Crystal, Symmetry, Theory, Remark, Alloy formation enthalpy from the R-3 parent compounds ZnGeO3 and ZnHfO3 [meV atom⁻¹]
Zn2HfGeO6, R3, HSEsol, doubtful: it includes the strain energy of another functional's geometry, 32.91